Computed values

Mg3HgS3Se in Amm2 was studied in r2SCAN, where its transverse acoustic velocity v_T in polycrystalline form equals 2.202 km/s and its Debye temperature from elastic wave velocities equals 254.7 K.
NpPd2Si2 in I4/mmm was studied in PBEsol (remark: not the ground state), where its transverse acoustic velocity v_T in polycrystalline form equals 2.291 km/s and its Debye temperature from elastic wave velocities equals 300.7 K.
Within r2SCAN, VFe2Ni5 in No. 139 (remark: doubtful) is found to have a transverse acoustic velocity v_T in polycrystalline form of 3.469 km/s and a Debye temperature from elastic wave velocities of 514.7 K.
Within PBEsol+U+D3(BJ), GdSc2ZnN in P4/mmm is found to have a transverse acoustic velocity v_T in polycrystalline form of 3.433 km/s and a Debye temperature from elastic wave velocities of 434.8 K.
Within r2SCAN, Ti3Co5 in P4/mmm is found to have a transverse acoustic velocity v_T in polycrystalline form of 3.625 km/s and a Debye temperature from elastic wave velocities of 513.1 K.
Zr3PtPdNiAl3 in No. 189 was studied in MACE-MPA-0 (machine-learned potential), where its transverse acoustic velocity v_T in polycrystalline form equals 2.362 km/s and its Debye temperature from elastic wave velocities equals 305.9 K.
NaMnAs in No. 129 (at 4.5 GPa) was studied in PBEsol, where its transverse acoustic velocity v_T in polycrystalline form equals 2.602 km/s and its Debye temperature from elastic wave velocities equals 342.2 K.
Within PET-OMAD-S (machine-learned potential), Sc4CSeS2 in No. 67 is found to have a transverse acoustic velocity v_T in polycrystalline form of 3.983 km/s and a Debye temperature from elastic wave velocities of 514.3 K.
Y4AuAsSe2 in No. 2 was studied in PET-OMAD-S (machine-learned potential), where its transverse acoustic velocity v_T in polycrystalline form equals 2.317 km/s and its Debye temperature from elastic wave velocities equals 268.2 K.
Mn2Ru3Pt2Ni3 in P4/mmm was studied in r2SCAN (remark: doubtful), where its transverse acoustic velocity v_T in polycrystalline form equals 2.926 km/s and its Debye temperature from elastic wave velocities equals 411.2 K.
Cu2Cr3NbS8 in R-3m was studied in r2SCAN, where its transverse acoustic velocity v_T in polycrystalline form equals 3.144 km/s and its Debye temperature from elastic wave velocities equals 402.7 K.
CrPd5Cu2 in No. 139 (on the lattice of CrNi5Cu2) was studied in PBEsol, where its transverse acoustic velocity v_T in polycrystalline form equals 3.570 km/s and its Debye temperature from elastic wave velocities equals 543.7 K.